r²SCAN run on trigonal KGeSb (P3m1) finished: electron effective mass m* = 0.09 mₑ